Simulation summary

formula & symmetry & functional & formation energy from the elements [eV/atom] & lab value \\
\hline
monoclinic Hf$_2$Ag$_3$B$_3$ & C2/c, monoclinic & r2SCAN meta-GGA & -0.56 & - \\
trigonal AlGe$_3$MoN$_5$ & P-3m1, trigonal & r2SCAN meta-GGA & -0.46 & - \\
Ni(SCN)2 & C2/m & r²SCAN+rVV10 & 0.10 & formation enthalpy 22.8 kcal/mol (298 K) \\
monoclinic Pb$_2$OI$_2$ & C2/m, monoclinic & r²SCAN+rVV10 & -0.95 & - \\
triclinic Al$_2$O$_3$ & P-1, triclinic & r2SCAN meta-GGA & -3.25 & Al2O3 (rhombohedral, R-3c): formation enthalpy -1675.7 kJ/mol (298 K) \\
triclinic Ag$_3$ZrNbS$_5$ & P1, triclinic & r²SCAN+rVV10 & -0.93 & - \\
hexagonal Ca$_4$Cu$_3$S$_5$ & P6$_3$/mmc, hexagonal & r2SCAN meta-GGA & -1.61 & - \\
monoclinic NiSc$_2$Ti$_3$N$_6$ & C2/m, monoclinic & r2SCAN meta-GGA & -1.67 & - \\